First-principles data

1. (100) tetragonal RuWN surface in P4/nmm, slab thickness = 7.0 Å: PBEsol E<sub>vac</sub> − E<sub>F</sub> 4.66 eV